Simulation summary

| Formula | System | Theory | Remark | Result |
|---|---|---|---|---|
| the gas-phase reaction Li(iPr-amd) → Li + iPr-amd | iPr-amd: N,N'-diisopropylacetamidinato | PBE0-D3(BJ) | not checked against measurements | ΔH_diss(298 K) of the bond 352.6 kJ/mol; reaction entropy at a temperature of 298 K and a pressure of 1 bar 130 J/(mol K) |
| gas-phase reaction AlMe2Br → AlMe2 + Br | - | ωB97M-V//PBE0-D3(BJ) | not checked against measurements | ΔH_diss(298 K) of the bond 443.9 kJ/mol; free energy change ΔG for the reaction at 298 K, 1 bar 407 kJ/mol; free energy change ΔG for the reaction at 500 K, 1 bar 381 kJ/mol; free energy change ΔG for the reaction at 700 K, 1 bar 355 kJ/mol |